First-principles data

DFT (PBEsol) gives trigonal GeSi11 (#156) a mean atomic volume of 20.2 Å³ per atom.

r2SCAN meta-GGA predicts that RuNiAl2 (P4/mmm) has an average DOS within approximately ±0.2 eV of the Fermi level of 0.333 states/eV per atom and an average Fermi velocity of 5.488 10⁵ m/s.

DFT (PBEsol) gives trigonal SnSi5C6 (#156) a CBM effective mass of 0.41 m_e.

DFT (PBE) gives trigonal ordered Cd0.5Hg0.5S0.5Te0.5 (#156) (+1% strain applied along the [0001] axis) a frequency of the lowest Γ-point optical mode (negative values denote imaginary frequencies) of 23.99 cm^-1.

PET-OMAD-S (machine-learned potential) predicts that Sn2GeSi (Pmm2) (+1.5% biaxial strain in the (100) plane, other dimensions held) has a strain-induced change in total energy of 4.518 meV atom⁻¹ and an average of the two in-plane principal stresses (tension taken as positive) of 1.714 GPa.

DFT (PBE) predicts that ScAl3N4 (Pm-3m) (remark: without LO-TO splitting) has a maximum zone-center phonon frequency (no LO-TO splitting) of 687 cm^-1.

AM05 gives monoclinic ordered W0.375Mo0.625N (#6) an average DOS within approximately ±0.4 eV of the Fermi level of 0.381 states/eV per atom.

DFT-LDA predicts that CsCl-type CoAl has an average DOS within approximately ±0.2 eV of the Fermi level of 0.467 states/eV per atom and an average Fermi velocity of 3.098 10⁵ m/s.